- amorphous InGaZnO4, O atom (bonded to 3 In and 1 Zn at 2.02 to 2.34 Å), defect-free, quenched sample 5: HSE06 on r2SCAN geometries (remark: such values missed their lab check; a learned potential made the glass) nuclear quadrupole coupling constant C_Q of ¹⁷O 2.32 MHz